DFT results

Q: What does GGA-PBEsol give for KBa12Sr3Ir8Ta8O48 (100) (F-43m)?
A: The γ_surf is 1.31 J m-2.

Q: What does r²SCAN give for PtGa5Al3O14 (01-1) (P1)?
A: The γ_surf is 1.15 J m-2.